Within HSE06, Te on Si's site near the interface of pseudomorphic Si0.75Ge0.25 on Si(001) (2.1 Å deep in Si0.75Ge0.25, measured from interface 1, 4-fold coordinated by Si) (remark: one site in one model; includes a wider rearrangement of the stack; this method missed its lab check) is found to have a vertical charge transition level above the Si0.75Ge0.25 VBM (charge 0 → +1) of 0.73 eV, an E_rel (q: 0 → +1, after the vertical transition) of 0.01 eV and a 1D configuration coordinate offset ΔQ, charge states +1/0 of 0.3 amu^½ Å.